## diamond cubic Si (space group Fd-3m), Sb on Si's site next to a vacancy of Si, net spin 0 μB at charge +1 and 1 μB at charge 0
DFT-HSE06 results
remark: the spin is unsure; such energies were too low in their lab check
vertical PL energy, conduction band electron captured by the defect at q = +1: 0.81 eV
vertical defect-to-conduction-band transition energy, initial charge 0: 1.05 eV
E_em for hole capture at q = 0 (vertical, if radiative): 0.08 eV
vertical photoionization energy for hole emission from charge state +1: 0.33 eV

## wurtzite gallium nitride, silicon atom occupying a nitrogen lattice site (Si_{N}), μ_tot(q = +4) = 1 μB, μ_tot(q = +3) = 0 μB, q = +4 in a metastable atomic configuration
DFT-r2SCAN results
remark: it has rearranged away from the named sites; one charge is never the lowest (negative U); the same atoms are lower as another defect; an unsure charge correction; such energies were too low in their lab check
vertical PL energy, conduction band electron captured by the defect at q = +4: 1.60 eV
vertical photoionization energy for hole emission from charge state +4: 0.76 eV

## monoclinic hafnium oxide (space group P2_1/c), sodium atom occupying a hafnium lattice site (Na_{Hf}), total magnetic moment 1 μB for q = -2 and 0 μB for q = -3
DFT-r2SCAN results
remark: one charge is never the lowest (negative U); such energies were too low in their lab check
vertical PL energy, conduction band electron captured by the defect at q = -2: 2.46 eV

## 4H-silicon carbide, magnesium atom occupying a silicon lattice site (Mg_{Si}), at the k site of Si, total magnetic moment 3 μ_B for q = +1 and 2 μ_B for q = 0
DFT-HSE06 results
remark: such energies were too low in their lab check
vertical PL energy, conduction band electron captured by the defect at q = +1: 2.49 eV
vertical defect-to-conduction-band transition energy, initial charge 0: 3.12 eV
vertical photoionization energy for hole emission from charge state +1: 0.65 eV

## quartz (silica) (space group P3_221), interstitial hydrogen next to a magnesium atom occupying a silicon lattice site (H_{i}–Mg_{Si}), μ_tot(q = +1) = 0 μB, μ_tot(q = 0) = 1 μB, q = 0 in a metastable atomic configuration
DD-r2SCAN results
remark: it has rearranged away from the named sites; a lower electronic state was found; such values missed their lab check
vertical PL energy, conduction band electron captured by the defect at q = +1: 1.91 eV
vertical photoionization energy for hole emission from charge state +1: 8.67 eV

## beta-Si3N4 (space group P63/m), Cr on Si's site, net spin 3 μB at charge -1 and 4 μB at charge -2
DD-r2SCAN results
remark: such values missed their lab check
vertical PL energy, conduction band electron captured by the defect at q = -1: 1.50 eV
vertical defect-to-conduction-band transition energy, initial charge -2: 3.12 eV
E_em for hole capture at q = -2 (vertical, if radiative): 3.83 eV
vertical photoionization energy for hole emission from charge state -1: 5.45 eV

## wurtzite aluminum nitride (space group P6_3mc), germanium atom occupying a nitrogen lattice site (Ge_{N}), total magnetic moment 1 μB for q = +4 and 2 μB for q = +3
DFT-HSE06 results
remark: one charge is never the lowest (negative U); an unsure charge correction; such energies were too low in their lab check
vertical PL energy, conduction band electron captured by the defect at q = +4: 3.02 eV
vertical photoionization energy for hole emission from charge state +4: 2.58 eV

## monoclinic gallium oxide, carbon atom occupying an oxygen lattice site (C_{O}), 3-fold Ga-coordinated O site, mean distance 1.87 Å, total magnetic moment 1 μB for q = +1 and 0 μB for q = 0
HISS results
remark: one charge is never the lowest (negative U); such values missed their lab check
vertical PL energy, conduction band electron captured by the defect at q = +1: 1.15 eV
vertical defect-to-conduction-band transition energy, initial charge 0: 4.28 eV

## monoclinic zirconia (space group P2_1/c), oxygen vacancy defect (v_{O}), at the O site with 3 Zr neighbors (average distance 2.09 Å), spin moment 1 μB in the +1 charge state and 0 μB in the 0 charge state, with the 0 charge state in a metastable structure
DFT-HSE06 results
remark: such energies were too low in their lab check
vertical PL energy, conduction band electron captured by the defect at q = +1: 0.28 eV
vertical defect-to-conduction-band transition energy, initial charge 0: 2.08 eV

## α-Al2O3 (space group R-3c), Os on Al's site, net spin 3 μB at charge +2 and 2 μB at charge +1
HISS results
remark: such values missed their lab check
vertical PL energy, conduction band electron captured by the defect at q = +2: 5.64 eV
vertical defect-to-conduction-band transition energy, initial charge +1: 7.88 eV
E_em for hole capture at q = +1 (vertical, if radiative): 1.57 eV
vertical photoionization energy for hole emission from charge state +2: 3.81 eV

## HZO (HfZrO4) (space group Pc), platinum atom occupying a hafnium lattice site (Pt_{Hf}), total magnetic moment 0 μB for q = 0 and 1 μB for q = -1
DFT-HSE06 results
remark: such energies were too low in their lab check
vertical PL energy, conduction band electron captured by the defect at q = 0: 0.89 eV
vertical defect-to-conduction-band transition energy, initial charge -1: 4.30 eV